First-principles data

Within r2SCAN+SOC, Cd4 S3 Se2 Zn1(010) surface (Cm, No. 8) (8.2 Å thick) (remark: doubtful: it includes the strain energy of another functional's geometry) is found to have a γ_surf of 0.4 J m⁻².
Within PET-MAD-S 1.6 (machine-learned potential), Cd1 Cu1 Y1 (P-62m, No. 189) is found to have a compression modulus of 68 GPa.
Within PBEsol, Ca2LaAg2Ge2 (R-3m) is found to have a lowest optical phonon frequency at Γ (imaginary shown as negative) of 44.30 1/cm.
B1 Co1 La1 N1 (P4/nmm, No. 129) was studied in PBEsol+DMFT, where its maximum long-time d-shell magnetic moment in the paramagnetic phase equals 0.110 μB, its largest instantaneous d-shell moment m_inst equals 1.407 μB and its quasi-particle mass in units of the bare band mass equals 1.222.
Cu1 O6 Ta2(100) surface (Imm2, No. 44) (11.3 Å thick) was studied in HSEsol, where its computed bandgap equals 2.8 eV. Measurements on bulk Cu1 O6 Ta2 (phase not stated) find a band gap of 2.4 eV (approximate).
Within PBEsol, Co4 Hf4 In3 Ir4 Zn1 (P-43m, No. 215) is found to have a cell volume per atom of 15 Å^3/atom.
Within optB88-vdW, Al3 Fe2 Si1 (Fd-3m, No. 227) is found to have a density of electronic states g(E) within roughly 0.4 eV on either side of the Fermi level of 0.579 states/eV per atom.
Within r2SCAN+D3(BJ)-ATM, alpha-SrUO4(11-20) surface (3.9 Å thick) is found to have an E_vac − E_CBM of 2.7 eV.
O4 Ta1 Ti1(010) surface (P21/c, No. 14) (9.4 Å thick) was studied in r2SCAN+rVV10, where its IP equals 4.6 eV.
Within r2SCAN+D3(BJ)-ATM+SOC, a sheet of Sn2S3Te (C2/m) (1 layer) is found to have an E_vac − E_CBM of 5.3 eV.
Within LDA, a two-dimensional (2D) nanosheet of Cl6 Na2 Zr1 (R-3, No. 148) (1 ML) (remark: doubtful) is found to have an effective mass of electrons of 2.12 m₀.
Within mBEEF, Al2 Pb1 S4 (P4/nbm, No. 125) is found to have a hole effective mass mh* harmonically averaged over directions of 0.460 m₀.
Cu4SnPb7 (P-43m) was studied in r2SCAN+SOC, where its formation energy per atom equals 0.2 eV atom⁻¹.
Al5 As1 N1 P1 Sb2 (Cm, No. 8) was studied in PBEsol, where its cell volume per atom equals 21 Å^3/atom.
Si on the P site (site 1 of 2) in As3 In6 P2 Sb1 (P1, No. 1) (site fraction 1/4) was studied in r2SCAN+rVV10, where its ΔE_sub equals 1.5 eV.
Within HSE06, a neutral Pb-on-Se antisite (site 2 of 4) in Pb4SnSe4Te (Cm) (30-atom cell, from the pure elements) (remark: doubtful: it includes the strain energy of another functional's geometry) is found to have a defect formation energy of 3.2 eV.